{"formula": "In-Ga-O in the amorphous phase (In:Ga at. ratio 1:1)", "case": "O atom (bonded to 1 In and 2 Ga; 3.43 Å from the defect) at an O vacancy (charge 0; the missing O was bonded to 1 In and 2 Ga; nearest metals Ga at 1.5 Å, Ga at 1.7 Å, In at 2.3 Å, In at 3.5 Å and In at 3.6 Å)", "xc": "r2SCAN meta-GGA", "remark": "such values missed their lab check; a learned potential made the glass", "¹⁷O quadrupole coupling C_Q (eQV_zz/h) [MHz]": -5.27, "EFG asymmetry parameter η": 0.80}
{"formula": "wurtzite-phase Al0.67Sc0.33N(0001) layer between two iridium (111) contacts held at the same potential", "case": "8 cation planes thick, ordered alloy with zigzag chains of the rarer cation, fcc Ir strained to fit the film, abrupt single-domain model, polarized from bottom to top, with one N vacancy in the outermost layer at the bottom interface, one per 55 Å², neutral cell, planes counted from the interface that the polarization points away from", "xc": "r2SCAN+rVV10", "remark": "not checked against measurements", "cation–anion polar displacement along the film normal in cation plane 7 [Å]": 0.53, "cation–anion polar displacement along the film normal in cation plane 8 [Å]": 0.55}
{"formula": "CH2OH adsorbed on Ru(0001) precovered with 1.3 dmpd per nm²", "case": "1.59 nm² cell, dmpd: 2,4-dimethylpentadienyl", "xc": "RPBE//rev-vdW-DF2", "remark": "the same calculation in rev-vdW-DF2 missed its lab check on clean surfaces; the clean surface's cell may differ in width", "change in adsorbate binding energy from the clean surface (positive = weakened, negative = strengthened) [eV]": 0.10}
{"formula": "polar orthorhombic (Pca21) ZrO2 with Ca on 3.12% of the cation sites and Nb on 6.25% of the cation sites", "case": "stress-free, one quasi-random Zr29Nb2CaO64 cell", "xc": "HSE06 on r2SCAN+rVV10 geometries", "remark": "not checked against measurements", "computed band-gap energy (counting any defect levels) [eV]": 4.65}